{"formula": "reaction Ru(tmm)(CO)3* → Ru(CH2C(CH)CH2)(CO)3* + H* on Ru(10-15) precovered with 2.4 tmm per nm²", "case": "1.69 nm² cell, tmm: trimethylenemethane", "xc": "harmonic transition-state theory on RPBE//rev-vdW-DF2", "remark": "the barrier may be far too high, as the path may not begin at the reactant's lowest pose; may be too fast, as any rise to the separated fragments isn't counted", "log10(reaction probability per collision from the gas) at 300 °C, site blocking by the layer ignored": -20.2}